First-principles data

monoclinic Ag2O4SnSr [Pc] by r²SCAN => volume 15.0 Å³ per atom
orthorhombic NiO6RuSb [Cmmm] by r²SCAN+U => volume 10.9 Å³ per atom
tetragonal Al3Mn [P4_2/mnm] by r²SCAN => volume 16.2 Å³ per atom
monoclinic CaGa5Si3 [C2/m] by r²SCAN => volume 20.2 Å³ per atom